First-principles data

Sc$_{4}$C$_{2}$SbP (space group P$\bar{6}$m2, hexagonal), neutral Sb-on-P antisite defect, cell size N$_{atoms}$ = 32 by r2SCAN -> mean outward shift of the defect site's first shell of neighbours 0.148 Å, largest shift of a host atom 0.160 Å
AuAgS$_{2}$ (space group P2$_{1}$/c, monoclinic), neutral S monovacancy (site 1 of 2), cell size N$_{atoms}$ = 32 by r2SCAN -> mean outward shift of the defect site's first shell of neighbours -0.219 Å, largest shift of a host atom 0.788 Å
TaIrCo4 (space group F-43m), neutral Ir vacancy, 24-atom cell by r2SCAN -> mean outward shift of the defect site's first shell of neighbours 0.002 Å, largest shift of a host atom 0.040 Å
V4CP2N (space group P-3m1), neutral N vacancy, 32-atom cell by r2SCAN -> mean outward shift of the defect site's first shell of neighbours 0.065 Å, largest shift of a host atom 0.067 Å
Hg$_{4}$CdAs$_{2}$I$_{4}$ (space group P2$_{1}$, monoclinic), neutral As-on-Hg antisite defect (site 3 of 4), cell size N$_{atoms}$ = 44 by r2SCAN -> mean outward shift of the defect site's first shell of neighbours -0.193 Å, largest shift of a host atom 0.345 Å
IrCs$_{2}$ClBr$_{5}$ (space group I4mm, tetragonal), neutral Cs monovacancy, cell size N$_{atoms}$ = 36 by r2SCAN -> mean outward shift of the defect site's first shell of neighbours 0.017 Å, largest shift of a host atom 0.081 Å
Hf6SiBi2 (space group P31m), neutral Bi vacancy, 27-atom cell by r2SCAN -> mean outward shift of the defect site's first shell of neighbours -0.064 Å, largest shift of a host atom 0.183 Å
Ru$_{3}$Sc$_{3}$Ge$_{2}$Si (space group P$\bar{6}$2m, hexagonal), neutral Sc monovacancy, cell size N$_{atoms}$ = 27 by r2SCAN -> mean outward shift of the defect site's first shell of neighbours -0.102 Å, largest shift of a host atom 0.324 Å